Calculations on the initial uptake of bis(acetylacetonato)dicarbonylruthenium with no inhibitor on amorphous WO3 with 4.1 OH per nm² (a model of tungsten's native oxide) versus amorphous SiO2 with 4.1 OH per nm² (precursor at 10 Pa) with transition-state theory on HSE06-D3(BJ)//r2SCAN+rVV10 (no better than guessing on published processes) (remark: r2SCAN+rVV10 missed its lab check on sticking probabilities; first steps on ideal surfaces, not a film's selectivity; one patch of a glass that a learned potential made; the slab has a lower form; this approach missed its lab check on selectivity; uptake on SiO2 is rough; uptake on oxidised W may be too high) yield a log10(rate on oxidised W / rate on SiO2) at 250 °C of 8.6 and a log10(rate on oxidised W / rate on SiO2) at 350 °C of 6.5.